First-principles data

1. extra C atom at an interstitial site near the amorphous HfO2/amorphous InGaZn4O7 interface, 4.3 Å into the amorphous HfO2 from interface 1, bonded to 3 O at charge +4, bonded to 1 Hf + 2 O at charge +2: TASK (remark: one site in one model; shallow levels aren't counted; includes a wider rearrangement of the stack) thermodynamically stable charge state for all Fermi levels in the gap of amorphous InGaZn4O7 4 e